Computed values

| crystal | space group | system | functional | theoretical min. direct gap [eV] | experiment |
|---|---|---|---|---|---|
| Te2Se | R3m | +2.4% biaxial strain in the (0001) plane | r2SCAN+D3(BJ) | 0.698 | - |
| TeBiI | P3m1, No. 156 | - | r2SCAN+rVV10 | 1.502 | TeBiI (P-3m1): band gap = 0.38 eV |